Computed values

formula; case; theory; remark; forward intrinsic coercive field (maximum-slope estimate from the switching path) [MV/cm]; intrinsic Ec from the steepest slope of the path (backward) [MV/cm]
polar orthorhombic (Pca21) HfO2 with La on 6.25% of the cation sites and H on 3.12% of the anion sites; stress-free, one quasi-random Hf30La2O62H2 cell, uniform polarization reversal with oxygen crossing the cation planes, through Pbcm; DFT-LDA; "the same calculation in r2SCAN+rVV10 missed its lab check; real films switch at far lower fields"; 18.5; 18.5
polar orthorhombic (Pca21) Hf0.25Zr0.75O2 with Y on 6.25% of the cation sites and compensating vacancies on 1.56% of the O sites; stress-free, one quasi-random Zr23Hf7Y2O63 cell, uniform polarization reversal with oxygen crossing the cation planes, through Pbcm; DFT-LDA; "the same calculation in r2SCAN+rVV10 missed its lab check; real films switch at far lower fields"; 17.1; 15.9